ωB97M-V/SMD//B3LYP-D4 run on SiH2(OH)-SiH2SiH3 + CH3CO3H reaction (aqueous Si-Si oxidation, cluster model of Si), 3 additional explicit water molecules, 1 M etchant, stepwise oxidation (remark: this method missed its lab check; the change with temperature is unreliable) finished: largest free energy barrier at 80 °C measured from the reactants or any preceding minimum = 96.7 kJ/mol, log10 of the Eyring rate constant per bond (s⁻¹) at 80 °C and 1 M etchant = -1.4
ωB97M-V/SMD//B3LYP-D4 run on oxidation of the In–P bond in InP (modeled as the cluster In(OH)2(H2O)-PH2) by H2O2 together with H3O⁺ in water, 3 additional explicit water molecules, 1 M preassociated etchant, stepwise oxidation (remark: this method missed its lab check; the change with temperature is unreliable; probably too high, as this functional overestimates saddles with a long O-O bond; the metal has fewer neighbors than in many solids, so may react far more easily than its film; the metal may hold too few waters; ωB97M-V's barriers on metals are below measured ones) finished: Gibbs free energy of activation ΔG‡ at 80 °C for the greatest climb from the reactants or any previously reached minimum (whether or not on the path) = 116.1 kJ/mol, log10 of the pseudo-first-order Eyring rate constant per bond in s⁻¹ at 80 °C and 1 mol/L preassociated etchant = -4.3
ωB97M-V/SMD//B3LYP-D4 run on Sn silicate Sn-O scission by HF with H3O⁺ (aqueous, cluster model Sn(OH)3-OSi(OH)3), route starting with metal binding of the new group, in 1 M pre-associated etchant with 3 extra explicit solvent waters (remark: this method missed its lab check; the change with temperature is unreliable; the metal has fewer neighbors than in many solids, so may react far more easily than its film; the metal may hold too few waters; ωB97M-V's barriers on metals are below measured ones; forms with a further bridge, which can be much lower, were left out) finished: largest free energy barrier at 80 °C measured from the reactants or any preceding minimum = 72.9 kJ/mol, log10 of the pseudo-first-order Eyring rate constant per bond in s⁻¹ at 80 °C and 1 mol/L preassociated etchant = 2.1
ωB97M-V/SMD//B3LYP-D4 run on aqueous cleavage of the Si-C bond of Si(OH)3-C2H5 (a cluster model of a low-k film, as made or after a plasma) by OH⁻, microsolvated by 3 extra waters, 1 mol/L etchant, associative route (remark: this method missed its lab check; the change with temperature is unreliable) finished: largest free energy barrier at 80 °C measured from the reactants or any preceding minimum = 146.6 kJ/mol, log10 of the Eyring rate constant per bond (s⁻¹) at 80 °C and 1 M etchant = -8.8
ωB97M-V/SMD//B3LYP-D4 run on the aqueous cleavage of the Si-N bond of Si(NH2)2F-NHSiH3 (a cluster model of silicon nitride) by water (helped by ethylenediamine), 3 further explicit waters, etchant at 1 mol/L, associative path (remark: this method missed its lab check; the change with temperature is unreliable; probably overstates the barrier, as another protonated group would leave first; ωB97M-V's Si-N barriers are far below those from measured etch rates) finished: Gibbs free energy of activation ΔG‡ at 80 °C for the greatest climb from the reactants or any previously reached minimum (whether or not on the path) = 58.4 kJ/mol, log10 of the Eyring rate constant per bond (s⁻¹) at 80 °C and 1 M etchant = 4.2
ωB97M-V/SMD//B3LYP-D4 run on Ga–As bond scission in aqueous Ga(OH)2(H2O)-AsH2, a molecular model of GaAs, by H2O with the aid of NH3, hydrolysis in 1 M etchant with 3 extra explicit solvent waters (remark: this method missed its lab check; the change with temperature is unreliable; the metal has fewer neighbors than in many solids, so may react far more easily than its film; the metal may hold too few waters; ωB97M-V's barriers on metals are below measured ones) finished: Gibbs free energy of activation ΔG‡ at 80 °C for the greatest climb from the reactants or any previously reached minimum (whether or not on the path) = 89.9 kJ/mol, log10 of the Eyring rate constant per bond (s⁻¹) at 80 °C and 1 M etchant = -0.4
ωB97M-V/SMD//B3LYP-D4 run on SiH(SiH3)2-SiH3 + CH3CO3H reaction (aqueous Si-Si oxidation, cluster model of Si), etchant conc. 1 M, single-step oxidation, 3 added explicit H₂O (remark: this method missed its lab check; the change with temperature is unreliable) finished: largest free energy barrier at 80 °C measured from the reactants or any preceding minimum = 118.3 kJ/mol, log10 of the Eyring rate constant per bond (s⁻¹) at 80 °C and 1 M etchant = -4.6
ωB97M-V/SMD//B3LYP-D4 run on F⁻ attack on SiF3–OB(OH)2 with Si–O bond rupture in water (molecular model of borosilicate glass), microsolvated by 3 extra waters, 1 mol/L etchant, associative route (remark: this method missed its lab check; the change with temperature is unreliable) finished: largest free energy barrier at 80 °C measured from the reactants or any preceding minimum = 41.0 kJ/mol, log10 of the Eyring rate constant per bond (s⁻¹) at 80 °C and 1 M etchant = 6.8
ωB97M-V/SMD//B3LYP-D4 run on Ge–Ge bond oxidation in GeH2F-GeH3 (a germanium cluster model) by H2O2 in aqueous solution, 3 additional explicit water molecules, 1 M etchant, stepwise oxidation (remark: this method missed its lab check; the change with temperature is unreliable; ωB97M-V's barriers for Ge and SiGe are far above those from measured etch rates) finished: largest free energy barrier at 80 °C measured from the reactants or any preceding minimum = 140.2 kJ/mol, log10 of the Eyring rate constant per bond (s⁻¹) at 80 °C and 1 M etchant = -7.9
ωB97M-V/SMD//B3LYP-D4 run on aqueous oxidation of the Si-H bond of SiH-H on an edge of a ten-atom cage cut from silicon and capped with H, as on a (100) face (a cluster model of silicon) by H2O2, 3 additional explicit water molecules, 1 M etchant, stepwise oxidation (remark: this method missed its lab check; the change with temperature is unreliable) finished: largest free energy barrier at 80 °C measured from the reactants or any preceding minimum = 147.4 kJ/mol, log10 of the Eyring rate constant per bond (s⁻¹) at 80 °C and 1 M etchant = -8.9
ωB97M-V/SMD//B3LYP-D4 run on F⁻-induced Si–N scission of Si(NHSiH3)(OSiH3)(OH)-NHSiH3 (SiON cluster model) in water, microsolvated by 3 extra waters, 1 mol/L etchant, associative route (remark: this method missed its lab check; the change with temperature is unreliable; ωB97M-V's Si-N barriers are far below those from measured etch rates) finished: largest free energy barrier at 80 °C measured from the reactants or any preceding minimum = 80.5 kJ/mol, log10 of the Eyring rate constant per bond (s⁻¹) at 80 °C and 1 M etchant = 1.0
ωB97M-V/SMD//B3LYP-D4 run on aqueous cleavage of the Si-O bond of Si(OH)3-OAs(OH)2 (a cluster model of arsenic-doped oxide) by water, 3 additional explicit water molecules, pure water, associative mechanism (remark: this method missed its lab check; the change with temperature is unreliable) finished: largest free energy barrier at 80 °C measured from the reactants or any preceding minimum = 90.9 kJ/mol, log10 of the reaction rate per bond in 1/s from the Eyring equation for pure water at 80 °C = -0.6, largest free energy barrier at 160 °C measured from the reactants or any preceding minimum = 107.5 kJ/mol, log10 of the reaction rate per bond in 1/s from the Eyring equation for pure water at 160 °C = 0.0